First-principles data

[HSE06] cubic boron nitride in F-43m, #216, Na interstitial (Na_i) (remark: the carriers may be the host's own; a lower state may be missing; this method missed its lab check on levels): emission bandwidth at 300 K for hole capture by a center of charge 0 = 0.90 eV
[rev-vdW-DF2//r²SCAN+rVV10] otherwise hydrogen-covered 4H-SiC(0001), reaction NH3(g) → NH2* + H* (dissociative adsorption) at two neighbouring top atoms (bare Si and bare Si), 0.98 nm² surface cell (remark: not checked against measurements; its electronic state is in doubt): adsorption energy of the reactant before it reacts (negative values mean binding) = -1.85 eV, reaction energy ΔE, separated reactants → product = -3.60 eV
[PBE0-D3(BJ)//ωB97X-D3(BJ)] gas-phase dissociative ionization e⁻ + Al(SiMe3)Cl2 → Al(SiMe3)Cl⁺ (rearranged) + Cl + 2 e⁻ (remark: not checked against measurements): reaction threshold energy from thermochemistry at 0 K = 10.98 eV
[r²SCAN+rVV10] single Ru adatom on fcc Co(111) (remark: this method missed its lab check on metal adatoms): Eb of the adatom relative to the free atom (negative = bound) = -5.162 eV